Calculated properties

When the band of the scissor of OH2 bonded to La (one mode per cell) at the reacting site before the step La-O-H* + HfCl4 → La-O-HfCl3* + HCl (earlier: LaCp3 binds at O-H and loses Cp as CpH, then H2O replaces the grafted group's Cp with OH, releasing CpH (twice)) on α-cristobalite SiO2(101) with 4.9 single silanols per nm² (1.6 nm² cell) is calculated with r²SCAN+rVV10 (remark: such values missed their lab check in r2SCAN+rVV10; other bonds also changed, which the equation doesn't show), the harmonic frequency ω is 1644 cm⁻¹ and the harmonic band position after H → D exchange is 1202 cm⁻¹.